Calculated properties

| Crystal | System | Theory | Remark | ¹⁷O C_Q [MHz] | Electric-field-gradient (EFG) asymmetry η |
|---|---|---|---|---|---|
| amorphous InGaZnO4 | O atom (bonded to 1 In, 1 Ga and 1 Zn at 1.84 to 2.08 Å), defect-free, quenched sample 8 | r2SCAN meta-GGA | such values missed their lab check; a learned potential made the glass | 5.36 | 0.20 |